Calculated properties

HSE06 gives ordered Zn0.375Hg0.625S [Pm, No. 6] (on the lattice of Zn3Cd5S8) a calculated E_g of 1.2 eV. HSE06 predicts that orthorhombic ZnSiN2 (+3% shear strain between [001] and [100]) has a calculated E_g of 4.8 eV. HSE06 gives As2 Mg2 P1 Sb1 Sn2 [P1, No. 1] a calculated E_g of 1.2 eV. HSE06 gives Ge1 Sb1 [Pmna, No. 53] (on the lattice of SnSb) a calculated E_g of 0.0 eV. r2SCAN gives Co1 Ir1 [Pm-3m, No. 221] (on the lattice of IrAl) a calculated E_g of 0.0 eV. B1WC predicts that VS2H [R3m] (+1% uniaxial strain along [1-100]) has a calculated E_g of 1.9 eV. BEEF-vdW gives SbS [C2/c] (at 3 GPa) a calculated E_g of 0.4 eV. QSGW predicts that F6 Ga1 Tl1 [R-3, No. 148] (-1.5% biaxial strain in the (0001) plane) has a calculated E_g of 8.3 eV. HSE06 predicts that Br6 Fe1 Na1 Rb2 [Immm, No. 71] (spins parallel) has a calculated E_g of 2.3 eV. PBEsol predicts that Al4 C5 Zr2 [R-3m, No. 166] (+1.5% biaxial strain in the (10-10) plane) has a calculated E_g of 0.0 eV. evGW0@PBEsol predicts that Al1 As1 In5 P5 [P3m1, No. 156] (on the lattice of In5AlP5Sb) has a calculated E_g of 0.8 eV. LDA predicts that Li2MgI4 [Cmmm] has a calculated E_g of 3.3 eV. HSE06 gives Al1 As1 Na1 [C2/m, No. 12] a calculated E_g of 0.4 eV. OFR2 gives IrCoNi2Al4 [Amm2] a calculated E_g of 0.0 eV. r2SCAN predicts that V4Mn5 [I4/mmm] (+3% shear strain between [001] and [100]) has a calculated E_g of 0.0 eV. HISS gives Zr2Fe8SiGe3 [Amm2] (spins alternating (100) planes) a calculated E_g of 0.0 eV. PBEsol gives α-MoB2 [P6/mmm] (-1.5% biaxial strain in the (11-20) plane) a calculated E_g of 0.0 eV. In the lab, unstrained MoB2 (hexagonal, P6/mmm) shows a band gap of 0 eV (metallic, no gap). revTPSS predicts that Al2 Ni1 Rh1 Ru2 [P4mm, No. 99] (at 5 GPa) has a calculated E_g of 0.0 eV. r2SCAN predicts that As3 Ga7 Sb4 [R3, No. 146] has a calculated E_g of 0.5 eV. AM05 gives Bi1 Co2 F9 [P321, No. 150] a calculated E_g of 0.0 eV. sX-LDA gives Ag1 Al1 O8 Se2 [C2/m, No. 12] (at 6 GPa) a calculated E_g of 4.5 eV. HLE16 gives Ba1 Mn1 O4 Zn1 [Fmm2, No. 42] a calculated E_g of 0.0 eV. rSCAN predicts that O6 Pt1 Sr2 V1 [Fm-3m, No. 225] has a calculated E_g of 0.0 eV. HSE06 predicts that Hf1 Pb1 Rh1 [Pnma, No. 62] has a calculated E_g of 0.0 eV.